DFT results

Li5Y3 [Amm2] / PET-OMat-S (machine-learned potential) (remark: doubtful: the cell and its end members may not have kept one structure) / energy of mixing from Li and Y in the P63/mmc structure: 162.0 meV/atom